First-principles data

Calculations on a freestanding (001)-oriented antipolar Pbca Hf$_{0.5}$Zr$_{0.5}$O$_{2}$ thin film with a thickness of 6 cation layers (indexed on a 10.0 × 5.2 × 5.1 Å cell, Hf and Zr in alternate planes, bare, doped with 1 La for Hf and 1 interstitial H per 53 Å² cell, dopants in the second cation layer) with r2SCAN+rVV10 (remark: not checked against measurements) yield a mean bond-vector displacement upon doping in cation plane 1 from the face nearest the dopants of 0.65 Å, a mean bond-vector displacement upon doping in cation plane 2 from the face nearest the dopants of 0.50 Å, a mean bond-vector displacement upon doping in cation plane 3 from the face nearest the dopants of 0.10 Å, a mean bond-vector displacement upon doping in cation plane 4 from the face nearest the dopants of 0.03 Å, a mean bond-vector displacement upon doping in cation plane 5 from the face nearest the dopants of 0.02 Å and a mean bond-vector displacement upon doping in cation plane 6 from the face nearest the dopants of 0.01 Å.
With r2SCAN+rVV10, we obtain for a freestanding (001)-oriented Hf$_{0.5}$Zr$_{0.5}$O$_{2}$ thin film 6 cation layers thick, cut from the ferroelectric orthorhombic Pca2_1 phase (polar axis ∥ c, Hf–Zr alternating planes, 1×2 cell, 2(OH⁻ on +P face + H⁺ on −P face), 2 Ga on Hf and 1 V_O per 53 Å² cell, dopants at the −P surface, in its outermost cation layer) (remark: not checked against measurements; includes a lasting rearrangement of the host) a mean change on doping in the bond vectors of cation layer 1, counted from the polarization's positive face of 0.00 Å, a mean change on doping in the bond vectors of cation layer 2, counted from the polarization's positive face of 0.01 Å, a mean change on doping in the bond vectors of cation layer 3, counted from the polarization's positive face of 0.02 Å, a mean change on doping in the bond vectors of cation layer 4, counted from the polarization's positive face of 0.06 Å, a mean change on doping in the bond vectors of cation layer 5, counted from the polarization's positive face of 0.19 Å and a mean change on doping in the bond vectors of cation layer 6, counted from the polarization's positive face of 0.67 Å.
Calculations on a freestanding (100)-oriented ZrO$_{2}$ thin film 6 cation layers thick, cut from the ferroelectric orthorhombic Pca2_1 phase (polar axis [001], bare (1×2) slab, 2 Gd on Zr sites and 1 oxygen vacancy per 51 Å², dopants in the topmost cation layer) with r2SCAN+rVV10 (remark: not checked against measurements; the doped film is only metastable) yield a mean bond-vector displacement upon doping in cation plane 1 from the face nearest the dopants of 0.85 Å, a mean bond-vector displacement upon doping in cation plane 2 from the face nearest the dopants of 0.27 Å, a mean bond-vector displacement upon doping in cation plane 3 from the face nearest the dopants of 0.10 Å, a mean bond-vector displacement upon doping in cation plane 4 from the face nearest the dopants of 0.05 Å, a mean bond-vector displacement upon doping in cation plane 5 from the face nearest the dopants of 0.03 Å and a mean bond-vector displacement upon doping in cation plane 6 from the face nearest the dopants of 0.02 Å.
With r2SCAN+rVV10, we obtain for a freestanding (001)-oriented HfO$_{2}$ thin film 6 cation layers thick, cut from the ferroelectric orthorhombic Pca2_1 phase (P ∥ c, 1×2 lateral cell, 2 OH⁻ on the positive end and 2 H⁺ on the negative end, 1 Hf replaced by Ti per 52 Å² cell, dopants in the central layers) (remark: not checked against measurements) a mean change on doping in the bond vectors of cation layer 1, counted from the polarization's positive face of 0.01 Å, a mean change on doping in the bond vectors of cation layer 2, counted from the polarization's positive face of 0.01 Å, a mean change on doping in the bond vectors of cation layer 3, counted from the polarization's positive face of 0.03 Å, a mean change on doping in the bond vectors of cation layer 4, counted from the polarization's positive face of 0.07 Å, a mean change on doping in the bond vectors of cation layer 5, counted from the polarization's positive face of 0.04 Å and a mean change on doping in the bond vectors of cation layer 6, counted from the polarization's positive face of 0.02 Å.
Calculations on a freestanding (111)-oriented Hf$_{0.5}$Zr$_{0.5}$O$_{2}$ thin film 6 cation layers thick, cut from the ferroelectric orthorhombic Pca2_1 phase (polar axis c, Hf and Zr in alternate planes, with 1 × (OH⁻ added on the positive face and H⁺ added on the negative face), doped with 1 Si for Hf per 45 Å² cell, dopants in the outermost cation layer at the polarization's positive face) with r2SCAN+rVV10 (remark: not checked against measurements) yield a mean change on doping in the bond vectors of cation layer 1, counted from the polarization's positive face of 0.71 Å, a mean change on doping in the bond vectors of cation layer 2, counted from the polarization's positive face of 0.19 Å, a mean change on doping in the bond vectors of cation layer 3, counted from the polarization's positive face of 0.06 Å, a mean change on doping in the bond vectors of cation layer 4, counted from the polarization's positive face of 0.02 Å, a mean change on doping in the bond vectors of cation layer 5, counted from the polarization's positive face of 0.01 Å and a mean change on doping in the bond vectors of cation layer 6, counted from the polarization's positive face of 0.00 Å.
With r2SCAN+rVV10, we obtain for a t-ZrO$_{2}$ (101) slab in vacuum (P42/nmc, 6 cation layers) (hkl with respect to a = 3.6 Å, b = 3.6 Å, c = 5.2 Å, bare surfaces, 1 Ge on Zr sites per 45 Å² supercell, dopants in cation layer 2 from the surface) (remark: not checked against measurements) a mean bond-vector displacement upon doping in cation plane 1 from the face nearest the dopants of 0.21 Å, a mean bond-vector displacement upon doping in cation plane 2 from the face nearest the dopants of 0.25 Å, a mean bond-vector displacement upon doping in cation plane 3 from the face nearest the dopants of 0.16 Å, a mean bond-vector displacement upon doping in cation plane 4 from the face nearest the dopants of 0.06 Å, a mean bond-vector displacement upon doping in cation plane 5 from the face nearest the dopants of 0.03 Å and a mean bond-vector displacement upon doping in cation plane 6 from the face nearest the dopants of 0.03 Å.
With r2SCAN+rVV10, we obtain for a free-standing (0001) film of 7 cation layers cut from wurtzite (P63mc) AlN (2×2 cell, with 3 × (OH⁻ added on the positive face and H⁺ added on the negative face), doped with 1 In for Al per 33 Å² cell, dopants in the outermost cation layer at the polarization's negative face) (remark: not checked against measurements) a mean change on doping in the bond vectors of cation layer 1, counted from the polarization's positive face of 0.00 Å, a mean change on doping in the bond vectors of cation layer 2, counted from the polarization's positive face of 0.00 Å, a mean change on doping in the bond vectors of cation layer 3, counted from the polarization's positive face of 0.00 Å, a mean change on doping in the bond vectors of cation layer 4, counted from the polarization's positive face of 0.01 Å, a mean change on doping in the bond vectors of cation layer 5, counted from the polarization's positive face of 0.02 Å and a mean change on doping in the bond vectors of cation layer 6, counted from the polarization's positive face of 0.06 Å.
With r2SCAN+rVV10, we obtain for a free-standing (001) film of 6 cation layers cut from antipolar orthorhombic (Pbca) ZrO2 (indexed on a 10.1 × 5.3 × 5.1 Å cell, bare, doped with 2 Y for Zr and 1 O vacancy per 53 Å² cell, dopants in the middle layers) (remark: not checked against measurements; the doped film is only metastable) a mean doping-induced bond-vector change in cation layer 1 from the surface, averaged over both faces of 0.23 Å, a mean doping-induced bond-vector change in cation layer 2 from the surface, averaged over both faces of 0.20 Å and a mean doping-induced bond-vector change in cation layer 3 from the surface, averaged over both faces of 0.28 Å.